{"formula": "excess nitrogen atom in a-Ta2N", "case": "in one cell, at the highest saddle of the easiest endless path, with nearby atoms Ta 2.00, Ta 2.03, Ta 2.18, Ta 2.22, Ta 2.54 Å away, without zero-point energy", "xc": "PBEsol on rescaled r2SCAN geometries", "remark": "not checked against measurements; exchange with the host's own atoms wasn't searched, and may be easier; for H in metallic glasses such barriers are mostly above the measured ones; a learned potential made the glass", "activation energy of permeation (per atom, from N2 gas) [eV]": -0.59, "activation energy of diffusion [eV]": 2.15}